Relaxed structures from a DFT study of Bi on As's site at the As core of the 30° Shockley partial in GaAs (F-43m)

They can include metastable forms and reference structures, such as a clean host or a free molecule. Learned potentials proposed many of the starting structures, and made any amorphous part.

The defect in the dipole's cell (As287BiGa288, charge +2), relaxed in r2SCAN:
576
Lattice="21.4436 -19.6645 0.9696 20.3312 19.6645 -0.8532 0 0 16.0337" pbc="T T T"
As 12.495 9.414 -0.364
Ga 28.725 10.22 -0.291
As 17.2 6.14 -0.188
As 24.153 6.122 -0.156
Ga 19.52 6.944 -0.157
Ga 26.46 6.934 -0.208
As 19.49 9.4 -0.17
As 26.427 9.385 -0.215
Ga 14.83 10.218 -0.239
Ga 21.805 10.208 -0.165
As 14.855 12.679 -0.21
Ga 24.114 13.479 -0.158
Ga 17.27 3.687 -0.123
Ga 24.223 3.669 -0.099
As 21.804 12.666 -0.13
Ga 17.184 13.488 -0.14
As 17.25 15.946 -0.052
As 24.14 15.937 -0.08
Ga 15.241 0.417 0.028
Ga 22.034 0.4 0.044
Ga 19.579 16.778 -0.028
As 12.996 -0.445 0.094
Ga 26.866 -2.859 0.237
Ga 12.982 -2.913 0.287
As 10.754 -3.918 0.45
As 31.643 -3.588 0.394
Ga 10.739 -6.324 0.45
Ga 31.624 -6.07 0.494
As 8.393 -7.012 0.59
Ga 6.106 -2.89 0.721
As 6.127 -0.407 0.848
Ga 33.996 -2.812 0.857
Ga 3.884 0.446 0.945
As 41.218 -0.422 1.097
Ga 38.929 0.413 1.163
As 4.212 2.889 1.199
As 34.162 -0.371 1.286
Ga 6.571 3.707 1.255
As 6.634 6.16 1.362
Ga 34.491 3.744 1.504
As 34.532 6.185 1.538
Ga 8.983 6.934 1.553
Ga 11.329 10.256 1.615
As 11.471 2.875 1.681
As 32.194 2.989 1.677
As 13.708 6.167 1.718
Ga 29.912 6.993 1.671
As 29.894 9.432 1.691
Ga 13.782 3.722 1.795
As 27.625 6.132 1.788
Ga 22.991 6.931 1.849
Ga 16.034 6.965 1.802
As 16.007 9.418 1.78
As 22.955 9.383 1.837
Ga 18.33 10.221 1.832
Ga 25.264 10.186 1.799
As 25.245 12.634 1.83
Bi 9.594 -0.581 1.879
As 18.438 2.859 1.907
As 25.386 2.855 1.91
Ga 20.75 3.67 1.918
Ga 27.685 3.677 1.85
As 20.679 6.123 1.857
As 18.341 12.678 1.868
Ga 20.659 13.491 1.884
Ga 23.023 16.781 1.949
As 23.225 -0.419 2.046
As 30.045 -0.412 1.953
Ga 25.527 0.401 2.009
As 20.709 15.949 1.971
As 16.287 -0.412 2.103
Ga 18.585 0.409 2.064
Ga 11.978 0.506 2.073
As 18.729 -16.788 2.208
Ga 21.039 -15.954 2.171
As 21.048 -3.683 2.188
Ga 16.416 -2.866 2.211
Ga 23.362 -2.871 2.191
As 21.109 -13.499 2.252
Ga 16.502 -12.669 2.312
Ga 23.429 -12.679 2.26
As 16.507 -10.219 2.335
As 23.453 -10.223 2.289
Ga 18.816 -9.405 2.29
Ga 25.778 -9.41 2.332
As 18.794 -6.951 2.272
As 25.771 -6.953 2.305
Ga 14.159 -6.162 2.347
Ga 21.107 -6.137 2.256
As 14.123 -3.705 2.297
As 28.055 -3.68 2.284
Ga 30.375 -2.824 2.321
Ga 28.097 -6.136 2.378
Ga 9.551 -3.186 2.443
Ga 32.169 0.65 2.384
As 30.451 -10.255 2.482
Ga 11.881 -9.448 2.463
As 11.866 -7.007 2.487
As 32.793 -6.933 2.533
Ga 7.214 -6.237 2.613
As 7.219 -3.801 2.674
Ga 35.133 -6.152 2.752
As 35.189 -3.692 2.842
Ga 7.31 0.506 2.829
Ga 37.542 -2.892 2.929
As 2.828 -0.417 2.969
Ga 0.544 0.423 3.033
As 37.787 -0.438 3.148
Ga 35.503 0.364 3.254
As 7.757 2.889 3.276
As 35.618 2.852 3.462
Ga 10.168 3.588 3.609
As 10.161 6.076 3.592
Ga 33.384 6.984 3.561
As 12.494 9.41 3.648
Ga 31.089 3.844 3.69
As 31.054 6.258 3.68
Ga 12.492 6.936 3.698
Ga 28.739 10.216 3.718
As 14.941 2.861 3.844
As 28.846 2.857 3.843
As 17.195 6.132 3.823
Ga 26.467 6.944 3.798
As 19.489 9.398 3.839
As 26.433 9.395 3.793
Ga 14.826 10.222 3.773
Ga 21.806 10.209 3.845
As 14.845 12.686 3.802
As 21.922 2.854 3.932
Ga 17.265 3.677 3.894
Ga 24.225 3.669 3.908
As 24.161 6.124 3.851
Ga 19.515 6.941 3.855
As 21.812 12.668 3.879
Ga 17.176 13.488 3.874
Ga 24.125 13.483 3.852
As 24.17 15.945 3.926
Ga 22.069 0.402 4.041
Ga 28.919 0.377 3.979
As 17.232 15.947 3.97
Ga 19.558 16.776 3.987
As 19.774 -0.416 4.06
As 26.632 -0.423 4.056
Ga 15.108 0.415 4.101
As 22.181 -16.78 4.172
Ga 17.577 -15.963 4.227
Ga 24.509 -15.946 4.18
As 17.583 -3.689 4.213
As 24.535 -3.69 4.219
Ga 19.885 -2.869 4.183
As 12.794 -0.427 4.211
As 17.644 -13.505 4.301
As 24.585 -13.492 4.268
Ga 19.953 -12.681 4.263
Ga 26.916 -12.675 4.33
As 19.97 -10.224 4.292
Ga 15.354 -9.414 4.35
Ga 22.287 -9.408 4.289
As 15.332 -6.965 4.337
As 22.271 -6.953 4.27
Ga 17.636 -6.142 4.277
Ga 24.592 -6.144 4.295
Ga 12.954 -2.886 4.289
Ga 26.854 -2.868 4.253
As 13.055 -10.246 4.436
As 26.952 -10.216 4.35
As 29.3 -6.932 4.407
As 31.66 -3.585 4.398
Ga 29.287 -9.404 4.459
Ga 10.69 -6.183 4.501
Ga 31.63 -6.068 4.5
As 10.667 -3.715 4.527
As 8.387 -7.002 4.601
Ga 6.158 -2.913 4.722
Ga 34.037 -2.849 4.851
As 6.342 -0.44 4.866
Ga 32.253 0.646 4.866
Ga 4.04 0.426 4.963
As 41.149 -0.422 5.127
Ga 38.86 0.416 5.205
As 4.236 2.884 5.206
As 34.378 -0.437 5.281
Ga 6.577 3.716 5.277
As 6.639 6.167 5.375
Ga 34.512 3.749 5.482
As 34.54 6.187 5.546
As 32.23 2.97 5.641
Ga 8.987 6.938 5.558
Ga 11.328 10.259 5.624
As 11.386 2.789 5.71
As 13.677 6.116 5.73
Ga 29.907 6.999 5.711
As 29.894 9.435 5.714
Ga 13.728 3.653 5.81
Ga 27.676 3.68 5.829
As 27.62 6.135 5.798
Ga 16.009 6.937 5.81
As 15.996 9.397 5.786
As 22.961 9.389 5.845
Ga 18.322 10.207 5.839
Ga 25.27 10.195 5.809
As 25.257 12.647 5.843
As 30.244 -0.356 5.949
As 18.447 2.86 5.915
As 25.38 2.854 5.919
Ga 20.757 3.673 5.926
As 20.685 6.126 5.865
Ga 22.997 6.935 5.854
As 18.339 12.666 5.873
Ga 20.658 13.485 5.89
Ga 23.025 16.78 5.948
Ga 18.618 0.411 6.045
Ga 25.49 0.4 6.047
As 20.711 15.943 5.97
As 16.334 -0.421 6.071
As 23.199 -0.422 6.073
As 18.715 -16.786 6.221
Ga 21.029 -15.951 6.184
As 21.046 -3.685 6.202
Ga 16.422 -2.876 6.209
Ga 23.358 -2.873 6.204
As 21.105 -13.497 6.262
Ga 16.508 -12.667 6.318
Ga 23.424 -12.672 6.271
As 16.51 -10.218 6.347
As 23.454 -10.217 6.298
Ga 18.818 -9.404 6.301
Ga 25.78 -9.402 6.343
As 18.793 -6.951 6.285
As 25.779 -6.944 6.314
Ga 14.169 -6.165 6.344
Ga 21.106 -6.139 6.268
As 14.128 -3.71 6.28
As 28.078 -3.66 6.288
Ga 30.404 -2.788 6.32
Ga 11.634 0.391 6.263
Ga 11.886 -9.464 6.446
As 11.88 -7.028 6.447
Ga 28.108 -6.121 6.384
As 30.452 -10.253 6.489
As 32.789 -6.931 6.545
Ga 7.23 -6.218 6.628
Ga 9.524 -3.016 6.622
As 7.224 -3.775 6.714
Ga 35.128 -6.149 6.773
As 35.174 -3.689 6.878
As 2.841 -0.416 6.931
Ga 37.521 -2.88 6.951
Ga 0.56 0.427 7.001
Ga 7.345 0.445 6.957
As 9.515 -0.615 7.239
As 37.702 -0.419 7.203
Ga 35.405 0.439 7.341
As 7.753 2.864 7.286
As 35.6 2.897 7.482
Ga 10.147 3.609 7.627
As 10.154 6.087 7.602
Ga 33.379 6.983 7.569
Ga 31.09 3.725 7.677
As 31.074 6.176 7.679
Ga 12.489 6.935 7.705
As 12.493 9.409 7.654
Ga 28.726 10.221 7.728
As 14.951 2.854 7.847
As 28.818 2.881 7.841
As 17.196 6.135 7.829
Ga 26.461 6.936 7.81
As 19.488 9.397 7.847
As 26.429 9.388 7.803
Ga 14.827 10.214 7.78
As 14.853 12.676 7.808
Ga 29.005 0.437 7.913
As 21.92 2.853 7.944
Ga 17.265 3.683 7.895
Ga 24.225 3.671 7.919
As 24.155 6.123 7.862
Ga 19.516 6.942 7.861
Ga 21.804 10.207 7.853
As 21.805 12.664 7.888
Ga 17.182 13.486 7.878
Ga 24.115 13.477 7.86
As 24.136 15.934 7.937
As 26.705 -0.411 8.032
As 17.247 15.944 7.966
Ga 19.575 16.777 7.991
As 12.974 -0.458 8.148
As 19.742 -0.415 8.083
Ga 15.221 0.415 8.065
Ga 22.04 0.4 8.063
As 22.185 -16.779 8.174
Ga 17.576 -15.958 8.243
Ga 24.514 -15.946 8.183
As 17.571 -3.687 8.226
As 24.546 -3.683 8.225
Ga 19.876 -2.868 8.194
As 17.643 -13.501 8.312
As 24.586 -13.492 8.272
Ga 19.953 -12.68 8.275
Ga 26.918 -12.678 8.342
As 19.974 -10.224 8.301
Ga 22.29 -9.406 8.3
As 15.321 -6.962 8.35
As 22.277 -6.951 8.278
Ga 17.628 -6.142 8.289
Ga 24.598 -6.138 8.302
Ga 12.992 -2.92 8.298
Ga 26.866 -2.86 8.254
As 13.039 -10.235 8.449
As 26.951 -10.218 8.361
Ga 15.344 -9.415 8.36
As 29.296 -6.934 8.418
As 31.643 -3.587 8.411
Ga 29.286 -9.407 8.467
Ga 10.734 -6.311 8.483
Ga 31.623 -6.069 8.511
As 10.761 -3.9 8.488
As 8.394 -7.009 8.609
Ga 6.1 -2.899 8.735
Ga 33.996 -2.812 8.874
As 6.136 -0.424 8.88
Ga 3.897 0.449 8.986
As 41.207 -0.423 9.12
Ga 38.922 0.414 9.182
As 4.217 2.89 9.22
As 34.161 -0.371 9.302
Ga 6.581 3.692 9.287
As 6.637 6.15 9.387
Ga 34.492 3.741 9.521
As 34.534 6.181 9.556
Ga 8.982 6.934 9.572
Ga 11.328 10.254 9.632
As 11.429 2.811 9.692
As 32.194 2.988 9.694
As 13.69 6.133 9.734
Ga 29.913 6.994 9.688
As 29.895 9.433 9.709
As 9.582 -0.623 9.773
Ga 13.745 3.676 9.81
As 27.626 6.133 9.806
Ga 16.017 6.946 9.818
As 16 9.404 9.797
Ga 18.324 10.213 9.848
Ga 25.272 10.202 9.816
As 25.264 12.654 9.846
As 18.438 2.859 9.923
As 25.388 2.855 9.927
Ga 20.75 3.672 9.934
Ga 27.686 3.677 9.867
As 20.681 6.126 9.874
Ga 22.994 6.937 9.866
As 22.962 9.391 9.853
As 18.338 12.672 9.885
Ga 20.657 13.487 9.902
As 30.045 -0.413 9.971
Ga 25.53 0.402 10.026
As 20.707 15.945 9.988
Ga 23.022 16.776 9.968
As 16.289 -0.415 10.12
As 23.231 -0.419 10.064
Ga 11.768 0.397 10.078
Ga 18.586 0.41 10.081
As 18.727 -16.787 10.227
Ga 21.037 -15.952 10.191
As 21.05 -3.684 10.206
Ga 16.416 -2.869 10.229
Ga 23.363 -2.871 10.209
As 21.108 -13.498 10.271
Ga 16.503 -12.67 10.329
Ga 23.427 -12.678 10.28
As 23.452 -10.222 10.308
Ga 18.817 -9.406 10.307
As 18.797 -6.953 10.29
As 25.77 -6.952 10.324
Ga 21.109 -6.138 10.274
As 14.124 -3.707 10.316
As 28.055 -3.68 10.301
Ga 30.374 -2.824 10.338
As 16.509 -10.22 10.352
Ga 25.776 -9.407 10.353
Ga 14.163 -6.162 10.364
Ga 28.096 -6.135 10.395
Ga 9.56 -3.014 10.417
Ga 32.169 0.65 10.401
As 30.45 -10.255 10.499
Ga 11.882 -9.45 10.479
As 11.87 -7.009 10.504
As 32.792 -6.934 10.55
Ga 7.236 -6.2 10.628
As 7.252 -3.755 10.684
Ga 35.132 -6.152 10.769
Ga 7.491 0.416 10.765
As 35.188 -3.693 10.859
Ga 37.54 -2.893 10.947
As 2.818 -0.422 10.986
Ga 0.538 0.425 11.05
As 37.782 -0.438 11.166
Ga 35.499 0.364 11.272
As 7.798 2.83 11.277
As 35.617 2.851 11.481
Ga 10.174 3.593 11.619
As 10.165 6.077 11.607
Ga 33.385 6.981 11.577
Ga 31.089 3.844 11.707
As 31.055 6.257 11.696
Ga 12.494 6.934 11.712
As 12.494 9.408 11.663
Ga 28.739 10.223 11.733
As 17.192 6.129 11.838
Ga 26.468 6.948 11.814
As 26.434 9.399 11.81
Ga 14.825 10.22 11.788
As 14.845 12.684 11.818
As 14.934 2.857 11.856
As 21.923 2.856 11.948
As 28.846 2.857 11.86
Ga 17.259 3.674 11.907
Ga 24.226 3.671 11.924
As 24.162 6.126 11.867
Ga 19.513 6.94 11.87
As 19.49 9.397 11.855
Ga 21.807 10.21 11.861
As 21.816 12.669 11.894
Ga 17.175 13.487 11.89
Ga 24.13 13.487 11.867
As 24.179 15.948 11.94
Ga 28.919 0.377 11.997
As 17.232 15.946 11.986
Ga 19.558 16.775 12.003
As 19.779 -0.416 12.073
As 26.633 -0.423 12.074
Ga 15.072 0.412 12.09
Ga 22.072 0.404 12.056
As 22.182 -16.779 12.189
Ga 17.575 -15.962 12.245
Ga 24.512 -15.946 12.2
As 17.582 -3.689 12.231
As 24.536 -3.688 12.237
Ga 19.885 -2.869 12.2
As 12.753 -0.437 12.188
As 17.643 -13.504 12.319
As 24.585 -13.492 12.286
Ga 19.952 -12.68 12.281
As 19.97 -10.224 12.31
Ga 22.286 -9.408 12.307
As 22.271 -6.953 12.288
Ga 17.637 -6.143 12.294
Ga 24.591 -6.142 12.313
Ga 12.945 -2.888 12.307
Ga 26.855 -2.868 12.271
Ga 26.919 -12.681 12.351
As 26.953 -10.22 12.368
Ga 15.354 -9.414 12.367
As 15.334 -6.964 12.355
As 29.3 -6.932 12.425
As 31.659 -3.585 12.415
As 13.057 -10.25 12.45
Ga 29.287 -9.405 12.476
Ga 10.68 -6.156 12.491
Ga 31.629 -6.068 12.516
As 10.647 -3.682 12.499
As 8.386 -6.993 12.617
Ga 6.166 -2.897 12.735
As 6.386 -0.431 12.825
Ga 34.036 -2.849 12.869
Ga 4.071 0.424 12.945
Ga 32.252 0.646 12.884
As 41.143 -0.423 13.141
Ga 38.856 0.417 13.222
As 4.247 2.878 13.218
As 34.376 -0.437 13.3
Ga 6.602 3.678 13.281
As 6.649 6.141 13.383
Ga 34.511 3.749 13.5
As 34.54 6.188 13.564
Ga 8.989 6.934 13.573
Ga 11.328 10.258 13.639
As 11.399 2.799 13.716
As 32.23 2.97 13.658
As 13.682 6.122 13.746
Ga 29.907 7.001 13.726
As 29.893 9.437 13.727
Ga 13.734 3.66 13.826
Ga 27.676 3.681 13.845
As 27.62 6.136 13.813
Ga 16.013 6.941 13.826
As 15.998 9.4 13.802
Ga 25.271 10.198 13.825
As 18.446 2.861 13.928
As 25.38 2.855 13.936
Ga 20.756 3.674 13.941
As 20.685 6.127 13.88
Ga 22.997 6.936 13.87
As 22.962 9.39 13.861
Ga 18.324 10.209 13.855
As 25.258 12.649 13.86
As 18.341 12.668 13.888
Ga 20.66 13.486 13.904
As 30.244 -0.356 13.967
Ga 18.612 0.411 14.049
As 20.715 15.944 13.985
Ga 23.03 16.78 13.96
As 16.326 -0.418 14.058
As 23.198 -0.421 14.09
Ga 25.489 0.401 14.064
As 18.714 -16.786 14.238
Ga 21.028 -15.951 14.199
As 21.045 -3.685 14.22
Ga 16.414 -2.872 14.222
Ga 23.357 -2.872 14.221
Ga 11.631 0.395 14.234
As 21.104 -13.497 14.279
Ga 16.507 -12.666 14.335
Ga 23.424 -12.672 14.287
As 23.454 -10.217 14.315
Ga 18.817 -9.404 14.319
As 18.792 -6.95 14.303
As 25.779 -6.944 14.33
Ga 21.105 -6.139 14.286
As 14.118 -3.706 14.299
As 28.078 -3.66 14.306
Ga 30.404 -2.788 14.337
As 16.509 -10.217 14.365
Ga 25.78 -9.402 14.359
As 11.874 -7.021 14.439
Ga 14.165 -6.162 14.358
Ga 28.108 -6.122 14.401
As 30.452 -10.256 14.505
Ga 11.884 -9.458 14.452
As 32.789 -6.932 14.56
Ga 7.229 -6.209 14.647
Ga 9.527 -3.009 14.607
As 7.226 -3.766 14.729
Ga 35.128 -6.15 14.789
As 35.174 -3.69 14.894
As 2.851 -0.415 14.918
Ga 7.36 0.437 14.937
Ga 37.521 -2.88 14.967
Ga 0.567 0.426 15.005
As 9.534 -0.611 15.124
As 37.702 -0.419 15.221
As 7.767 2.856 15.31
Ga 35.405 0.44 15.359
As 35.6 2.897 15.5
Ga 10.162 3.612 15.635
As 10.16 6.09 15.619
Ga 33.376 6.989 15.585
Ga 31.09 3.726 15.694
As 31.074 6.177 15.695
Ga 12.494 6.943 15.72
Ga 29.004 0.438 15.931
As 14.958 2.86 15.863
As 28.818 2.882 15.858
As 26.704 -0.41 16.05
As 21.918 2.853 15.96
As 19.733 -0.413 16.094
As 22.188 -16.78 16.186
Ga 24.517 -15.948 16.193
As 17.566 -3.683 16.24
As 24.545 -3.682 16.242
Ga 19.872 -2.866 16.209
Ga 17.576 -15.958 16.26
As 17.642 -13.501 16.329
As 24.588 -13.494 16.284
Ga 19.953 -12.68 16.292
Ga 26.922 -12.684 16.345
As 19.974 -10.223 16.318
Ga 22.29 -9.406 16.316
As 22.276 -6.951 16.295
Ga 17.624 -6.139 16.305
Ga 24.597 -6.138 16.319
As 26.953 -10.222 16.372
Ga 15.342 -9.413 16.376
As 15.317 -6.96 16.365
As 29.297 -6.935 16.434
As 13.034 -10.228 16.461
Ga 29.287 -9.409 16.482
